Calculated properties

HSE06 gives MgLu2Zn in Fm-3m a lowest ω_opt(Γ) (< 0 if imaginary) of 99.84 cm-1.

LDA predicts that tetragonal SrClBr in P4/nmm has a volume of 28.6 Å³/atom.

PET-OMat-S (machine-learned potential) gives monoclinic Mo2GaC in C2/m a volume of 13.6 Å³/atom.

LDA gives tetragonal ordered AuBr0.5I0.5 in P42cm a ΔHf of -0.23 eV atom⁻¹.

PET-OMAD-S (machine-learned potential) gives tetragonal YInO2S in P4mm (remark: without LO-TO splitting) a highest phonon wavenumber at q = 0 (without LO–TO splitting) of 547 cm-1.

PBEsol gives trigonal In6PAs4Sb in P3m1 a ΔHf of -0.15 eV atom⁻¹.

MN12-SX gives tetragonal SrMgSF2 in P4mm a computed direct band gap of 4.063 eV.

SOGGA predicts that orthorhombic ordered W0.5Mo0.5O2 in Imm2 has a N(E) within ~0.2 eV of EF of 0.465 states/eV per atom.

r2SCAN+rVV10 gives cubic CrFe4Co in F-43m a computed energy gap of 0.00 eV.

TM gives GaIBr in C2/m (remark: doubtful: it includes the strain energy of another functional's geometry) an energy of mixing ΔE_mix (reference states: GaI2 and GaBr2, both in space group C2/m) of 9.169 meV atom⁻¹.

HSE06 predicts that cubic YScIrZn in F-43m has a N(E) within ~0.2 eV of EF of 0.482 states/eV per atom, a mean carrier speed at the Fermi energy of 6.461 10⁵ m/s, an arithmetic mean of the Voigt and Reuss shear moduli of 34.69 GPa, an E_VRH of 94.23 GPa, a C11 of 158.6 GPa and a C12 of 86.56 GPa.

PBEsol gives BeOsGe in I4mm a static dielectric constant ε0 of 38.6.